Computed values

HSEsol predicts that a (110)-oriented surface of SiSn [Pnnm] (H-terminated 9.8 Å slab) has a theoretical band gap E_g of 1.6 eV.